P solute at the Σ3 (112)[1-10] STGB in fcc Cu (most energetically favourable site, 1 impurity atom per 0.63 nm²) was studied in DFT (r2SCAN), where its minimum P-Cu distance from the solute equals 2.38 Å, its atoms-in-molecules (AIM) charge of the P solute atom equals -0.59 e and its Voronoi volume of the P solute equals 10.7 Å3.